DFT results

one-shot HSE06 on r2SCAN+rVV10 orbitals and geometries predicts that a substrate-free HfO$_{2}$ film 6 cation layers thick, cut parallel to the (001) plane of the antipolar Pbca crystal (indexed on a 10.0 × 5.2 × 5.0 Å cell, bare, doped with 2 Gd for Hf and 1 O vacancy per 52 Å² cell, dopants in the middle layers) (remark: not checked against measurements; the k-mesh can miss a band edge; 4f levels left out) has an ionisation energy (face with the higher vacuum level) of 7.83 eV, an ionisation energy (face with the lower vacuum level) of 6.68 eV, an electron affinity (face with the higher vacuum level) of 2.99 eV, an electron affinity (face with the lower vacuum level) of 1.84 eV and a computed band gap (counting any surface states) of 4.84 eV.
one-shot HSE06 on r2SCAN+rVV10 orbitals and geometries gives an unsupported (011) nanosheet comprising 6 cationic layers of orthorhombic Pca21-ZrO$_{2}$ (polar axis c, bare) (remark: not checked against measurements; it may have no barrier to the lower form; only metastable; the k-mesh can miss a band edge) an ionisation energy (polarization's positive face) of 5.96 eV, an ionisation energy (polarization's negative face) of 7.03 eV, an electron affinity (polarization's positive face) of 1.31 eV, an electron affinity (polarization's negative face) of 2.37 eV and a computed band gap (counting any surface states) of 4.66 eV.